single Ti atom adsorbed on Au(111) at a biaxial strain of −1.5% by r²SCAN+rVV10 (remark: the adatom is metastable, as it's lower once it enters or rearranges the surface) → exchange-reaction energy with a surface atom -1.594 eV
single Co atom adsorbed on Cu(110) at a biaxial strain of −3% by r²SCAN+rVV10 → exchange-reaction energy with a surface atom -0.022 eV
single Ir atom adsorbed on Al(111) at a biaxial strain of −3% by r²SCAN+rVV10 → exchange-reaction energy with a surface atom -2.057 eV